Relaxed structures from a DFT study of interstitial H near the interface of Al2SiO5 on GaN(0001)

They can include metastable forms and reference structures, such as a clean host or a free molecule. Learned potentials proposed many of the starting structures, and made any amorphous part.

A periodic cell (Al30Ga75H5N75O76Si15, net moment 1 μB), relaxed in r2SCAN:
276
Lattice="11.4785 0 0 -0.4415 11.47 0 0.5053 -0.5656 23.5528" pbc="T T T"
N 3.57 0.92 0.018
N 0.473 1.65 0.029
N 7.199 8.594 0.028
N 2.689 3.967 0.092
N 8.066 5.546 0.072
N 10.257 7.843 0.083
N 0.96 10.117 0.051
N 9.351 10.866 0.063
Ga 8.432 0.726 0.479
Ga 5.368 1.498 0.488
Ga 7.572 3.723 0.544
Ga 10.69 2.995 0.637
Ga 4.506 4.51 0.577
Ga 9.851 5.999 0.646
Ga 6.677 6.809 0.626
Ga 3.629 7.52 0.588
Ga 5.813 9.828 0.561
Ga 2.79 10.561 0.617
Ga 2.236 2.196 0.69
Ga 1.422 5.298 0.667
Ga 0.566 8.315 0.711
Ga 8.892 9.085 0.734
Ga -0.366 11.387 0.726
N 8.456 0.686 2.46
N 5.384 1.446 2.462
N 7.592 3.737 2.505
N 4.507 4.497 2.543
N 5.825 9.876 2.516
N 2.283 2.19 2.61
N 10.686 2.977 2.578
N 1.421 5.292 2.602
N 9.816 6.036 2.583
N 6.71 6.805 2.575
N 3.611 7.558 2.551
N 0.546 8.33 2.62
N 8.927 9.098 2.64
N 2.742 10.613 2.557
N -0.361 11.378 2.633
Ga 6.703 0.187 3.162
Ga 3.637 0.926 3.2
Ga 8.904 2.463 3.17
Ga 5.829 3.224 3.163
Ga 2.75 3.992 3.205
Ga 11.134 4.76 3.229
Ga 8.033 5.519 3.191
Ga 4.942 6.28 3.19
Ga 7.136 8.59 3.213
Ga 4.069 9.341 3.197
Ga 9.332 10.899 3.23
Ga 0.52 1.701 3.257
Ga 1.876 7.058 3.258
Ga 10.253 7.815 3.253
Ga 0.987 10.118 3.255
N 6.716 0.18 5.123
N 8.922 2.461 5.126
N 5.832 3.228 5.12
N 8.043 5.523 5.143
N 4.944 6.288 5.14
N 3.628 0.929 5.154
N 0.534 1.694 5.197
N 2.743 3.987 5.159
N 11.139 4.757 5.168
N 1.866 7.062 5.194
N 10.261 7.829 5.19
N 7.15 8.592 5.16
N 4.067 9.351 5.151
N 0.983 10.122 5.194
N 9.359 10.889 5.172
Ga 11.567 -0.089 5.84
Ga 8.477 0.69 5.795
Ga 5.391 1.452 5.778
Ga 2.309 2.207 5.816
Ga 10.682 2.974 5.795
Ga 7.596 3.734 5.768
Ga 4.511 4.505 5.779
Ga 1.43 5.268 5.803
Ga 9.813 6.035 5.787
Ga 6.707 6.799 5.777
Ga 3.642 7.567 5.807
Ga 0.55 8.342 5.839
Ga 8.918 9.1 5.805
Ga 5.826 9.869 5.796
Ga 2.752 10.62 5.83
N 8.496 0.688 7.747
N 5.384 1.462 7.727
N 10.696 2.977 7.746
N 7.603 3.734 7.723
N 4.505 4.512 7.73
N 9.831 6.04 7.73
N 6.707 6.8 7.726
N 5.827 9.871 7.75
N 11.565 -0.095 7.804
N 2.304 2.204 7.784
N 1.436 5.277 7.75
N 3.647 7.566 7.751
N 0.568 8.359 7.791
N 8.93 9.096 7.758
N 2.748 10.617 7.793
Ga 8.052 5.534 8.313
Ga 6.717 0.198 8.351
Ga 3.643 0.925 8.41
Ga 0.524 1.697 8.4
Ga 8.935 2.473 8.378
Ga 5.826 3.246 8.361
Ga 2.753 4.004 8.39
Ga 11.152 4.76 8.361
Ga 4.948 6.283 8.4
Ga 1.892 7.061 8.394
Ga 10.274 7.827 8.372
Ga 7.157 8.583 8.368
Ga 4.072 9.331 8.432
Ga 9.348 10.869 8.433
Ga 0.991 10.14 8.479
N 8.079 5.55 10.243
N 6.717 0.226 10.28
N 8.951 2.491 10.344
N 5.822 3.264 10.311
N 11.172 4.757 10.316
N 1.907 7.059 10.331
N 10.314 7.816 10.314
N 7.153 8.571 10.309
N 3.647 0.922 10.382
N 0.508 1.693 10.37
N 2.746 4.006 10.361
N 4.947 6.263 10.361
N 4.077 9.305 10.39
N 9.314 10.858 10.417
N 0.987 10.172 10.502
Ga 5.41 1.469 10.939
Ga 2.294 2.206 10.883
Ga 7.602 3.796 10.854
Ga 1.441 5.302 10.948
Ga 9.836 6.042 10.854
Ga 6.724 6.783 10.89
Ga 0.591 8.324 10.947
Ga 5.853 9.884 10.9
Ga 8.446 0.714 10.969
Ga 10.702 3.007 10.975
Ga 4.507 4.509 11.023
Ga 8.916 9.02 11.018
Ga 11.491 -0.065 11.054
Ga 3.653 7.528 11.109
Ga 2.823 10.603 11.11
H 9.032 8.667 12.502
O 6.036 10.316 12.619
O 7.577 3.842 12.709
O 9.804 5.686 12.71
O 6.861 6.433 12.684
O 8.357 1.087 12.847
O 5.469 1.819 12.809
O 2.25 2.093 12.755
O 0.985 8.191 12.77
O 11.094 0.375 12.917
O 11.111 3.166 12.891
O 4.181 4.17 12.896
O 1.202 5.472 12.856
O 3.597 7.103 12.898
O 3.338 10.528 12.883
Al 7.125 2.269 13.412
Al 0.624 1.785 13.503
Al 11.162 4.844 13.472
Al 8.2 5.444 13.5
Al 3.882 2.264 13.589
Al 2.163 6.689 13.765
Al 9.519 0.191 13.894
O 8.16 10.098 14.042
Si 6.474 10.078 14.109
Si 0.578 8.852 14.189
Al 6.375 7.066 14.286
Si 4.303 4.791 14.415
O 1.352 10.248 14.424
Si 2.889 10.847 14.374
O 10.525 8.898 14.516
O 8.149 7.057 14.632
O 3.475 0.947 14.695
O 5.958 8.663 14.675
O 5.58 5.619 14.841
O 8.74 4.505 14.892
Al 8.86 8.648 14.876
O 7.158 2.394 15.09
O 4.125 3.281 15.121
O 2.96 5.519 15.058
O 1.194 7.578 15.094
O 6.502 -0.269 15.165
O 0.784 1.726 15.18
O 11.211 5.256 15.255
O 9.751 0.732 15.49
O 3.566 10.295 15.828
Si 9.777 4.774 16.015
Al 0.134 6.766 16.416
Al 1.042 0.799 16.545
O 8.672 9.24 16.461
Al 5.632 -0.375 16.64
Si 6.684 2.436 16.572
Al 3.642 2.361 16.677
O 5.319 1.509 16.825
O 10.101 3.366 16.828
O 1.756 3.535 16.891
Al 2.807 5.01 16.887
O 0.775 10.551 16.852
Al 9.496 1.424 16.997
O 9.745 6.123 16.957
O 6.588 3.888 17.213
O 2.666 0.984 17.292
O 1.554 6.223 17.363
Al 2.664 10.673 17.363
O 7.781 1.605 17.535
O 4.005 6.553 17.535
O 11.208 8.121 17.462
Al 0.247 3.24 17.645
O 3.982 3.832 17.735
O 6.786 6.807 17.723
O 6.544 10.094 17.785
O 11.313 1.394 17.86
Si 8.17 9.697 17.871
Si 0.423 9.424 17.978
Al 8.495 6.744 18.23
O 2.078 9.081 18.198
O 4.212 10.815 18.194
O 9.353 -0.281 18.299
Al 2.619 7.397 18.254
Si 5.375 6.855 18.456
Al 5.53 4.027 18.583
O 8.494 8.438 18.857
O 11.348 4.162 19.077
Al 10.771 0.169 19.242
O 4.839 8.25 19.162
Al 5.403 10.024 19.191
O 11.309 10.236 19.204
O 8.861 5.306 19.257
Al 7.565 1.698 19.399
O 9.218 2.533 19.42
O 5.391 5.559 19.495
O 6.227 2.797 19.629
Si 9.804 4.087 19.625
H 1.355 6.1 19.552
O 2.062 6.713 19.807
O 6.982 0.072 19.988
O 10.762 0.898 20.895
O 5.213 9.96 21.044
O 10.196 3.829 21.25
O 1.889 -0.441 21.31
O 7.717 1.991 21.309
O 1.467 2.578 21.3
O 9.33 7.217 21.323
O 6.296 7.477 21.302
O 7.926 9.801 21.296
O 4.623 2.77 21.377
O 2.271 4.81 21.369
O 4.024 6.615 21.419
O 2.624 8.508 21.415
Al 9.491 2.142 21.529
Si 6.279 2.959 21.49
O 6.762 4.498 21.468
Al 5.653 5.83 21.483
O 0.368 6.165 21.456
O 11.506 8.749 21.468
Si 6.652 10.757 21.469
Al 0.489 4.265 21.638
Si 2.372 6.494 21.57
Al 4.585 8.348 21.567
Al 0.931 0.964 21.726
Al 7.879 8.098 21.689
Al 3.056 3.288 21.798
Si 10.8 7.347 21.9
Si 1.412 9.517 21.861
H 4.012 0.351 22.551
H 8.533 5.004 22.605
H 9.883 10.22 22.598
N 7.126 -0.358 23.221
N 9.474 1.932 23.413
N 6.317 2.688 23.382
N 2.315 6.526 23.431
N 11.689 4.19 23.526
N 5.454 5.714 23.498
N 4.579 8.725 23.469

A periodic cell (Al30Ga75H5N75O76Si15, net moment 1 μB), relaxed in r2SCAN:
276
Lattice="11.4785 0 0 -0.4415 11.47 0 0.5053 -0.5656 23.5528" pbc="T T T"
N 3.588 0.924 0.015
N 0.464 1.658 0.048
N 7.237 8.604 0.026
N 1.001 10.135 0.03
N 2.684 3.963 0.071
N 8.067 5.557 0.073
N 10.283 7.849 0.057
N 9.381 10.87 0.065
Ga 8.457 0.728 0.501
Ga 5.386 1.498 0.493
Ga 10.681 3.001 0.644
Ga 7.568 3.732 0.553
Ga 4.495 4.511 0.575
Ga 1.406 5.284 0.634
Ga 9.867 5.999 0.621
Ga 6.695 6.831 0.635
Ga 3.629 7.535 0.579
Ga 5.856 9.842 0.568
Ga 2.818 10.564 0.609
Ga 2.239 2.187 0.687
Ga 0.587 8.338 0.669
Ga 8.928 9.088 0.729
Ga -0.335 11.379 0.721
N 8.472 0.687 2.474
N 5.395 1.448 2.466
N 7.595 3.741 2.51
N 4.507 4.502 2.536
N 3.612 7.558 2.534
N 5.844 9.879 2.522
N 2.291 2.191 2.606
N 10.689 2.981 2.583
N 1.423 5.295 2.573
N 9.824 6.039 2.564
N 6.715 6.81 2.575
N 0.562 8.331 2.587
N 8.944 9.098 2.635
N 2.758 10.616 2.554
N -0.345 11.375 2.631
Ga 6.715 0.19 3.17
Ga 3.646 0.928 3.2
Ga 8.909 2.467 3.177
Ga 5.831 3.228 3.164
Ga 2.749 3.995 3.198
Ga 11.139 4.764 3.222
Ga 8.043 5.524 3.187
Ga 4.945 6.283 3.187
Ga 1.878 7.057 3.244
Ga 10.271 7.815 3.24
Ga 7.153 8.594 3.216
Ga 4.081 9.343 3.191
Ga 1.003 10.116 3.247
Ga 9.349 10.898 3.232
Ga 0.526 1.7 3.253
N 6.721 0.18 5.128
N 8.925 2.462 5.13
N 5.833 3.23 5.119
N 8.049 5.524 5.139
N 4.947 6.288 5.134
N 4.073 9.347 5.145
N 3.632 0.929 5.154
N 0.539 1.693 5.194
N 2.744 3.988 5.151
N 11.144 4.758 5.162
N 1.87 7.06 5.181
N 10.27 7.826 5.18
N 7.158 8.591 5.16
N 0.99 10.118 5.188
N 9.366 10.887 5.173
Ga 11.574 -0.092 5.838
Ga 8.483 0.688 5.797
Ga 5.394 1.453 5.78
Ga 2.312 2.206 5.815
Ga 10.687 2.974 5.793
Ga 7.598 3.735 5.769
Ga 4.511 4.506 5.778
Ga 1.433 5.268 5.802
Ga 9.818 6.035 5.785
Ga 6.71 6.798 5.776
Ga 3.644 7.566 5.805
Ga 0.557 8.34 5.837
Ga 8.927 9.097 5.804
Ga 5.831 9.866 5.795
Ga 2.757 10.618 5.827
N 8.498 0.684 7.747
N 5.383 1.46 7.728
N 10.697 2.974 7.743
N 7.601 3.732 7.723
N 4.503 4.509 7.729
N 1.436 5.273 7.748
N 9.832 6.037 7.727
N 6.705 6.795 7.724
N 3.646 7.561 7.748
N 5.827 9.866 7.748
N 11.567 -0.1 7.803
N 2.305 2.201 7.783
N 0.569 8.354 7.789
N 8.932 9.09 7.756
N 2.748 10.612 7.79
Ga 6.717 0.194 8.348
Ga 8.052 5.532 8.313
Ga 3.642 0.92 8.413
Ga 0.524 1.693 8.399
Ga 8.936 2.471 8.376
Ga 5.823 3.245 8.364
Ga 2.753 4 8.395
Ga 11.152 4.756 8.362
Ga 4.945 6.278 8.404
Ga 1.892 7.056 8.397
Ga 10.276 7.822 8.374
Ga 7.156 8.577 8.366
Ga 4.07 9.326 8.433
Ga 9.349 10.864 8.432
Ga 0.992 10.135 8.481
N 8.075 5.545 10.243
N 6.712 0.222 10.274
N 8.948 2.486 10.34
N 5.816 3.261 10.313
N 11.169 4.751 10.317
N 1.903 7.051 10.333
N 10.312 7.81 10.316
N 7.147 8.563 10.307
N 3.64 0.911 10.386
N 0.504 1.687 10.368
N 2.743 3.999 10.367
N 4.941 6.256 10.364
N 4.072 9.296 10.389
N 9.31 10.851 10.417
N 0.983 10.165 10.503
Ga 5.403 1.463 10.938
Ga 2.289 2.199 10.889
Ga 7.599 3.791 10.852
Ga 9.832 6.036 10.858
Ga 6.718 6.775 10.893
Ga 5.848 9.878 10.894
Ga 8.44 0.71 10.963
Ga 10.699 3 10.977
Ga 4.502 4.503 11.04
Ga 1.437 5.295 10.956
Ga 0.589 8.318 10.952
Ga 8.91 9.012 11.016
Ga 11.488 -0.071 11.056
Ga 3.648 7.52 11.119
Ga 2.819 10.591 11.12
H 9.004 8.643 12.499
O 6.016 10.319 12.611
O 7.571 3.832 12.705
O 9.793 5.673 12.71
O 6.837 6.408 12.685
O 8.344 1.083 12.837
O 5.453 1.813 12.804
O 2.238 2.086 12.757
O 0.985 8.18 12.773
O 11.088 0.37 12.916
O 11.102 3.155 12.892
O 4.165 4.163 12.917
O 1.192 5.46 12.862
O 3.585 7.082 12.906
O 3.314 10.472 12.895
Al 7.109 2.261 13.405
Al 0.616 1.777 13.515
Al 11.149 4.832 13.477
Al 8.189 5.428 13.505
Al 3.868 2.249 13.602
Al 2.148 6.678 13.777
Al 9.507 0.189 13.883
O 8.143 10.101 14.031
Si 6.455 10.08 14.101
Si 0.563 8.835 14.192
Al 6.354 7.051 14.285
Si 4.277 4.778 14.441
Si 2.875 10.819 14.386
O 10.504 8.887 14.485
O 1.337 10.225 14.451
O 8.132 7.037 14.62
O 3.466 0.917 14.68
O 5.955 8.657 14.661
Al 8.84 8.634 14.84
O 8.736 4.482 14.894
O 5.553 5.614 14.86
O 6.471 -0.265 15.148
O 7.114 2.407 15.078
O 4.094 3.265 15.14
O 2.939 5.513 15.092
O 1.165 7.556 15.097
O 0.785 1.728 15.191
O 11.196 5.245 15.256
O 9.728 0.759 15.467
O 3.554 10.287 15.849
Si 9.768 4.761 16.022
Al 0.091 6.763 16.418
O 8.656 9.207 16.432
Al 5.613 -0.371 16.637
Al 1.065 0.839 16.578
Si 6.676 2.449 16.569
Al 3.642 2.387 16.727
O 5.314 1.525 16.842
O 10.103 3.385 16.875
Al 2.761 5.026 16.928
O 9.717 6.126 16.945
O 0.755 10.59 16.886
Al 9.494 1.381 17.004
O 1.748 3.512 16.965
O 6.598 3.902 17.217
O 2.689 0.987 17.316
O 1.46 6.173 17.399
O 11.175 8.142 17.43
Al 2.66 10.652 17.396
O 7.78 1.62 17.521
O 3.902 6.637 17.648
Al 11.707 3.252 17.722
O 3.991 3.886 17.742
O 6.741 6.79 17.661
O 6.539 10.133 17.734
Si 8.151 9.704 17.825
O 11.304 1.401 17.89
Si 0.39 9.435 17.98
O 9.365 -0.277 18.227
Al 8.453 6.756 18.191
O 2.029 9.071 18.201
O 4.218 10.813 18.213
Si 5.354 6.921 18.436
Al 2.403 7.335 18.382
Al 5.545 4.081 18.582
O 8.428 8.45 18.834
Al 10.745 0.156 19.247
O 11.317 4.111 19.195
O 5.003 8.301 19.238
Al 5.459 10.071 19.199
O 11.238 10.199 19.221
O 8.825 5.33 19.252
Al 7.535 1.725 19.37
O 9.157 2.553 19.446
O 5.386 5.621 19.509
O 6.201 2.823 19.628
Si 9.74 4.099 19.654
O 7.092 0.071 19.935
O 2.127 6.919 20
H 3.965 6.548 20.396
O 10.677 0.899 20.899
O 5.346 10.04 21.068
O 1.772 -0.379 21.286
O 7.657 1.951 21.328
O 1.408 2.54 21.286
O 10.093 3.836 21.29
O 2.275 4.705 21.288
O 9.393 7.29 21.286
O 2.931 8.994 21.349
O 8.033 9.852 21.321
O 4.607 2.672 21.389
O 4.018 6.605 21.37
O 6.323 7.506 21.359
O 0.255 8.639 21.43
Al 9.427 2.139 21.536
Si 6.247 2.932 21.503
Al 0.436 4.175 21.546
O 6.758 4.468 21.466
O 0.35 6.066 21.475
Si 2.165 6.324 21.509
Si 6.76 10.819 21.466
Al 5.751 5.853 21.561
Al 4.625 8.492 21.581
Al 7.928 8.142 21.685
Al 0.828 0.966 21.753
Al 3.032 3.198 21.785
Si 1.539 9.591 21.817
Si 10.862 7.348 21.874
H 4.039 0.352 22.547
H 8.543 4.998 22.605
H 9.887 10.234 22.598
N 7.176 -0.339 23.237
N 2.315 6.531 23.334
N 9.463 1.936 23.421
N 6.309 2.7 23.394
N 11.685 4.172 23.485
N 5.456 5.726 23.492
N 4.626 8.726 23.493

A periodic cell (Al30Ga75H5N75O76Si15, charge -1), relaxed in r2SCAN:
276
Lattice="11.4785 0 0 -0.4415 11.47 0 0.5053 -0.5656 23.5528" pbc="T T T"
N 0.481 1.679 0.044
N 4.969 6.278 -0.001
N 0.985 10.141 0.038
N 3.587 0.915 0.063
N 2.739 3.979 0.052
N 8.078 5.564 0.087
N 10.267 7.859 0.065
N 7.22 8.619 0.061
N 9.374 10.883 0.079
Ga 8.447 0.731 0.498
Ga 5.375 1.499 0.517
Ga 3.636 7.531 0.533
Ga 2.262 2.224 0.649
Ga 10.693 3.003 0.639
Ga 7.585 3.747 0.564
Ga 4.522 4.521 0.594
Ga 1.441 5.287 0.589
Ga 9.882 6.012 0.595
Ga 6.686 6.833 0.615
Ga 0.571 8.34 0.649
Ga 5.837 9.845 0.572
Ga 2.807 10.558 0.586
Ga 8.926 9.091 0.716
Ga -0.331 11.399 0.698
N 8.469 0.692 2.488
N 5.399 1.448 2.505
N 7.608 3.747 2.537
N 3.616 7.565 2.541
N 5.844 9.886 2.543
N 2.295 2.203 2.6
N 10.693 2.981 2.594
N 4.517 4.501 2.574
N 1.434 5.296 2.566
N 9.829 6.044 2.568
N 6.726 6.815 2.588
N 0.559 8.337 2.59
N 8.945 9.107 2.64
N 2.753 10.62 2.561
N -0.345 11.386 2.626
Ga 6.715 0.19 3.177
Ga 3.639 0.932 3.186
Ga 0.537 1.707 3.235
Ga 8.917 2.471 3.174
Ga 5.839 3.232 3.167
Ga 2.752 4.001 3.186
Ga 11.15 4.772 3.196
Ga 8.051 5.534 3.179
Ga 4.949 6.294 3.168
Ga 1.882 7.061 3.22
Ga 10.272 7.82 3.223
Ga 7.155 8.597 3.201
Ga 4.075 9.344 3.174
Ga 1.001 10.12 3.227
Ga 9.353 10.904 3.217
N 6.723 0.186 5.143
N 8.928 2.466 5.138
N 5.838 3.234 5.133
N 8.051 5.53 5.146
N 4.949 6.296 5.136
N 4.072 9.355 5.147
N 3.631 0.936 5.157
N 0.542 1.699 5.192
N 2.745 3.993 5.156
N 11.147 4.763 5.155
N 1.869 7.065 5.176
N 10.269 7.833 5.178
N 7.159 8.598 5.162
N 0.988 10.125 5.183
N 9.368 10.895 5.17
Ga 11.576 -0.085 5.824
Ga 8.487 0.693 5.793
Ga 5.392 1.459 5.775
Ga 2.313 2.214 5.806
Ga 10.692 2.982 5.779
Ga 7.602 3.742 5.764
Ga 4.512 4.515 5.766
Ga 1.434 5.275 5.788
Ga 9.822 6.04 5.771
Ga 6.711 6.804 5.764
Ga 3.644 7.571 5.79
Ga 0.558 8.345 5.819
Ga 8.927 9.104 5.789
Ga 5.83 9.869 5.786
Ga 2.755 10.624 5.813
N 8.499 0.691 7.747
N 5.381 1.465 7.729
N 10.699 2.981 7.737
N 7.603 3.737 7.724
N 4.504 4.516 7.726
N 1.437 5.278 7.742
N 9.834 6.041 7.72
N 6.706 6.801 7.721
N 3.646 7.566 7.741
N 8.932 9.098 7.749
N 5.827 9.872 7.745
N 11.567 -0.093 7.795
N 2.306 2.207 7.783
N 0.57 8.361 7.779
N 2.748 10.618 7.785
Ga 6.717 0.2 8.341
Ga 8.053 5.538 8.307
Ga 3.641 0.924 8.409
Ga 0.524 1.7 8.392
Ga 8.938 2.478 8.372
Ga 5.822 3.252 8.359
Ga 2.754 4.009 8.389
Ga 11.154 4.763 8.355
Ga 4.945 6.284 8.399
Ga 1.891 7.06 8.386
Ga 10.276 7.827 8.359
Ga 7.156 8.583 8.358
Ga 4.07 9.33 8.421
Ga 9.35 10.87 8.425
Ga 0.991 10.141 8.469
N 8.074 5.553 10.237
N 6.712 0.231 10.266
N 8.949 2.493 10.336
N 5.814 3.269 10.31
N 11.169 4.757 10.309
N 1.898 7.056 10.322
N 10.307 7.816 10.3
N 7.144 8.571 10.3
N 3.638 0.916 10.384
N 0.502 1.694 10.36
N 2.743 4.008 10.362
N 4.939 6.262 10.362
N 4.07 9.3 10.376
N 9.309 10.859 10.409
N 0.979 10.173 10.49
Ga 5.404 1.469 10.937
Ga 2.288 2.208 10.885
Ga 7.598 3.798 10.851
Ga 9.833 6.043 10.853
Ga 6.718 6.782 10.894
Ga 0.583 8.323 10.943
Ga 5.844 9.886 10.89
Ga 8.438 0.717 10.965
Ga 10.699 3.008 10.978
Ga 4.501 4.511 11.049
Ga 1.434 5.303 10.961
Ga 8.909 9.019 11.007
Ga 11.486 -0.062 11.052
Ga 3.639 7.526 11.115
Ga 2.817 10.591 11.117
H 9.012 8.648 12.484
O 6.011 10.352 12.599
O 2.231 2.102 12.748
O 7.572 3.839 12.7
O 9.796 5.682 12.701
O 6.841 6.416 12.683
O 8.346 1.095 12.835
O 5.455 1.823 12.797
O 0.96 8.178 12.751
O 11.085 0.379 12.906
O 11.098 3.161 12.886
O 4.162 4.167 12.92
O 1.189 5.452 12.864
O 3.567 7.079 12.893
O 3.309 10.414 12.88
Al 7.109 2.271 13.413
Al 0.616 1.782 13.518
Al 11.14 4.835 13.492
Al 8.195 5.439 13.505
Al 3.865 2.243 13.607
Al 2.155 6.654 13.797
Al 9.502 0.193 13.893
O 8.136 10.102 14.004
Si 6.449 10.088 14.089
Si 0.551 8.821 14.179
Al 6.358 7.05 14.296
O 1.332 10.206 14.432
Si 2.875 10.787 14.374
Si 4.279 4.766 14.456
O 10.491 8.898 14.453
O 3.46 0.886 14.625
O 8.134 7.048 14.619
O 5.941 8.659 14.62
O 5.565 5.601 14.848
O 8.761 4.488 14.875
Al 8.838 8.648 14.851
O 6.466 -0.264 15.142
O 7.103 2.423 15.082
O 4.083 3.252 15.141
O 2.954 5.52 15.106
O 1.15 7.54 15.078
O 0.79 1.729 15.189
O 11.204 5.241 15.266
O 9.718 0.768 15.471
O 3.554 10.274 15.835
Si 9.77 4.754 16.032
Al 0.101 6.753 16.445
O 8.651 9.28 16.41
Al 5.625 -0.365 16.649
Al 1.067 0.834 16.579
Si 6.67 2.45 16.581
O 5.301 1.532 16.831
Al 3.629 2.419 16.773
O 10.108 3.362 16.845
O 0.768 10.586 16.87
Al 9.486 1.371 17.028
O 1.777 3.525 16.978
Al 2.79 5.063 16.987
O 9.71 6.116 16.953
O 6.608 3.901 17.229
O 2.694 0.987 17.296
O 1.472 6.197 17.427
O 11.157 8.163 17.384
Al 2.664 10.643 17.389
O 7.762 1.605 17.523
O 6.737 6.835 17.642
Al 11.714 3.248 17.71
O 3.898 6.621 17.697
O 6.537 10.153 17.729
O 4.014 3.901 17.765
Si 8.148 9.724 17.825
O 11.316 1.397 17.883
Si 0.394 9.43 17.967
O 9.37 -0.258 18.241
Al 8.434 6.748 18.224
O 2.028 9.063 18.191
O 4.217 10.816 18.204
Si 5.365 6.929 18.477
Al 2.424 7.336 18.472
Al 5.574 4.09 18.617
O 8.444 8.463 18.807
O 11.292 4.108 19.149
O 5.008 8.328 19.228
Al 5.453 10.085 19.218
O 11.237 10.196 19.2
Al 10.76 0.161 19.267
O 8.822 5.324 19.268
Al 7.507 1.72 19.395
O 9.128 2.553 19.439
O 5.484 5.629 19.491
O 6.155 2.797 19.649
Si 9.743 4.092 19.676
O 7.064 0.051 19.93
O 2.012 6.968 20.061
O 10.714 0.927 20.902
O 5.341 10.013 21.09
O 1.73 -0.386 21.285
O 1.536 2.578 21.27
O 10.121 3.782 21.292
H 4.44 4.42 21.268
O 9.343 7.352 21.303
O 8.003 9.852 21.35
O 7.662 1.879 21.352
O 2.219 4.761 21.362
O 11.625 5.997 21.448
O 6.315 7.419 21.375
O 2.93 9.044 21.368
Al 9.433 2.124 21.547
O 4.692 2.174 21.541
O 6.768 4.386 21.525
Al 5.581 5.721 21.485
Si 2.425 6.37 21.498
O 4.031 6.716 21.485
O 0.224 8.639 21.455
Si 6.731 10.82 21.482
Si 6.224 2.848 21.566
Al 0.477 4.224 21.576
Al 4.622 8.421 21.554
Al 0.905 1.036 21.73
Al 3.28 3.304 21.697
Al 7.864 8.127 21.707
Si 10.831 7.319 21.849
Si 1.514 9.586 21.811
H 4.095 0.422 22.594
H 8.512 4.986 22.619
H 9.881 10.239 22.612
N 7.164 -0.342 23.27
N 9.466 1.934 23.443
N 2.302 6.54 23.373
N 6.343 2.688 23.478
N 11.695 4.166 23.522
N 4.623 8.739 23.513
